Computed values

## Ge1 Hf2 in No. 140, (110)-plane biaxial strain: -0.8%
GGA-PBEsol results
electronic DOS in a window of about ±0.2 eV centered on the Fermi energy: 0.406 states/eV per atom
E_strained − E_unstrained: 2.234 meV atom⁻¹
mean in-plane stress (negative in compression): -2.383 GPa